DFT results

crystal & symmetry & theory & G [GPa] & Young's modulus E [GPa] & Poisson's ratio ν & D_calc [g/cm³] & bulk modulus of elasticity [GPa] & Ranganathan–Ostoja-Starzewski anisotropy index \\
\hline
B2 LiHg & - & DFT-r2SCAN & 18.7 & 47.8 & 0.28 & 9.61 & 36.3 & 1.5 \\
tetragonal Ba5AgZn4 & P4/mmm, no. 123 & DFT-r2SCAN & 14.8 & 36.5 & 0.24 & 5.15 & 23.0 & 0.05 \\
BaCa2MgAu4 & R-3m & DFT-r2SCAN & 7.9 & 22.2 & 0.40 & 8.37 & 36.9 & 3.2 \\
Y2ReB6 & Pbam & DFT-r2SCAN & 192 & 443 & 0.15 & 7.30 & 212 & 0.04 \\
orthorhombic ZrTa3 & Cmmm, no. 65 & DFT-r2SCAN & 47.4 & 129 & 0.37 & 13.8 & 161 & 0.27 \\
hexagonal Mg3RuRh2Ga3 & P-62m, no. 189 & DFT-r2SCAN & 48.0 & 127 & 0.32 & 7.02 & 118 & 0.09 \\
orthorhombic SrLaGa3 & Cmcm, no. 63 & DFT-r2SCAN & 36.3 & 86.9 & 0.20 & 5.42 & 46.7 & 0.24 \\
Zn4Al & R-3m & DFT-r2SCAN & 17.3 & 48.7 & 0.41 & 6.52 & 87.1 & 8.1 \\